Calculations on Ba2NiC2 (barium nickel carbide) (space group #164) with r2SCAN yield a unscreened plasma energy of free electrons of 3.22 eV, a least unscreened plasma energy over polarisations of 1.93 eV, a lowest plasmon of 7.86 eV, a sunlight absorbed by an opaque piece of 63 %, a daylight through a 10 nm film of 45 % and a width of hyperbolic range of 0.11 eV.
With r2SCAN, we obtain for Ti2FeCo (space group P4/mmm) a field gradient Vzz (Ti) of 0.00 ×10²¹ V/m², a field gradient Vzz (Fe) of 0.55 ×10²¹ V/m², a field gradient's asymmetry (Fe) of 0.00, a field gradient Vzz (Co) of -0.56 ×10²¹ V/m², a field gradient's asymmetry (Co) of 0.00 and a quadrupole coupling size (Co) of 5.67 MHz.
Calculations on Fe6GaGe (iron gallium germanide) (space group #123) with r2SCAN yield a field gradient Vzz (Ga) of -1.41 ×10²¹ V/m², a field gradient's asymmetry (Ga) of 0.00, a quadrupole coupling size (Ga) of 5.84 MHz, a highest NQR line (Ga) of 2.92 MHz, a field gradient Vzz (Ge) of -1.11 ×10²¹ V/m² and a field gradient's asymmetry (Ge) of 0.00.
With r2SCAN, we obtain for Ni2CuB (nickel copper boride) (space group #12) a bulk modulus of 209 GPa.
Calculations on Ba2PdZn4Ga3 intermetallic (space group #115) with r2SCAN yield an interband ε2 (3 eV) of 11 and an interband ε2 (5 eV) of 5.5.
With r2SCAN+rVV10, we obtain for CeTbSe2S (space group Cmcm) an energy of formation of -2.31 eV per atom.
Calculations on AuAsSe4 (space group P-1) with r2SCAN+rVV10 shifted to the HSE06 gap yield a calculated onset above band gap of 0.25 eV, an onset of direct absorption at 10 per μm of 2.04 eV, a direct absorption at 589 nm of 12 per μm and an efficiency of an ideal solar cell 0.5 μm thick by direct absorption of 22.8 %.
Calculations on Ti2NiIr9 intermetallic (space group #123) with r2SCAN yield a plasma frequency of 4.68 eV, a rms Fermi velocity of 3.60 ×10⁵ m/s, a resistivity times mean free path of 9.18 ×10⁻¹⁶ Ω m², a lowest plasma frequency of 3.67 eV, a highest plasma frequency of 5.11 eV and a resistivity times mean free path along best axis of 7.84 ×10⁻¹⁶ Ω m².